| formula | symmetry | system | functional | remark | result | expt. |
|---|---|---|---|---|---|---|
| ZnCd3STeSe2 | Amm2, #38 | - | PBEsol | - | lattice constant a 4.214 Å; lattice constant b 8.549 Å; lattice constant c 12.08 Å; density 5.497 g/cm³; mean distance to the nearest neighbour 2.554 Å | - |
| CeZnIn | P63/mmc | - | PBEsol | - | lattice constant a 4.765 Å; lattice constant c 6.850 Å; density 7.898 g/cm³; mean distance to the nearest neighbour 2.914 Å; shortest distance from Ce to its first shell of neighbours 3.241 Å; longest distance from Ce to its first shell of neighbours 3.425 Å | - |
| wolframite-type indium vanadate | - | (100) biaxial strain, ε = +2% | r2SCAN | - | lattice constant a 4.654 Å; lattice constant b 5.748 Å; lattice constant c 5.052 Å; density 5.650 g/cm³; mean distance to the nearest neighbour 1.846 Å; shortest distance from In to its first shell of neighbours 2.095 Å | unstrained InVO4 (phase not stated): density 4.61 g/cm³ (crystalline phase) |
| ZrBi2CaO6 | R3, #146 | - | HSE06 | - | lattice constant a 5.931 Å; lattice constant c 15.02 Å; density 7.023 g/cm³; mean distance to the nearest neighbour 2.147 Å | - |
| CoNi7 | P-6m2 | - | PBEsol | - | lattice constant a 4.896 Å; lattice constant c 4.007 Å; density 9.379 g/cm³; mean distance to the nearest neighbour 2.445 Å | - |
| GaCuF4 | P-43m, #215 | P = 4 GPa | r2SCAN | doubtful | lattice constant a 4.351 Å; mean distance to the nearest neighbour 1.817 Å | - |
| Fe2Mg2OTe3 | P-4m2 | spins parallel | PBEsol | - | lattice constant a 4.000 Å; lattice constant c 11.07 Å; density 5.241 g/cm³; mean distance to the nearest neighbour 2.351 Å | - |
| C8H20AsLiO4 | C2/c, #15 | P = 12 GPa | r2SCAN+D3(BJ) | - | lattice constant a 11.39 Å; lattice constant b 6.893 Å; lattice constant c 10.70 Å; density 2.073 g/cm³; mean distance to the nearest neighbour 1.185 Å; shortest distance from C to its first shell of neighbours 1.079 Å | - |
| PbInZn4Si2As8 | Amm2, #38 | uniaxial strain ∥ [010]: +2% | r2SCAN | - | lattice constant a 8.112 Å; lattice constant b 8.300 Å; lattice constant c 11.25 Å; density 5.433 g/cm³; mean distance to the nearest neighbour 2.429 Å; shortest distance from In to its first shell of neighbours 2.638 Å | - |
| Al3Au2IrHf3 | P-62m, #189 | P = 4 GPa | r2SCAN | - | lattice constant a 6.641 Å; lattice constant c 4.067 Å; density 12.86 g/cm³; mean distance to the nearest neighbour 2.630 Å; shortest distance from Au to its first shell of neighbours 2.578 Å; longest distance from Au to its first shell of neighbours 2.856 Å | - |
| carbon disulfide (CS2) | Cmce, #64 | P = 4 GPa | r2SCAN+D3(BJ) | - | lattice constant a 5.598 Å; lattice constant b 5.018 Å; lattice constant c 8.494 Å; density 2.119 g/cm³; mean distance to the nearest neighbour 1.548 Å; mean distance from the S site to its first shell of neighbours 1.548 Å | CS2 (phase not stated) at ambient pressure: density 1.5539 g/cm³ (157.5 K) |
| Sc4SeTe2 | R-3m | -0.5% biaxial strain in the (11-20) plane | PBEsol | - | lattice constant a 3.812 Å; lattice constant c 38.82 Å; density 5.219 g/cm³; mean distance to the nearest neighbour 2.797 Å; shortest distance from Se to its first shell of neighbours 2.669 Å; longest distance from Se to its first shell of neighbours 2.678 Å | - |